First-principles data

We ran DFT-r2SCAN on Ge substituting for Sb (next to 2 Se and 4 Te) in Sb4SeTe5 (space group P-1) (1 in 12) and found that its cell parameter a is 4.222 Å, its unit-cell parameter b is 7.319 Å, its lattice parameter c is 10.85 Å, its average of the 6 shortest interatomic distances from the doping site is 2.996 Å and its relative change in mean atomic volume is -2.206 %.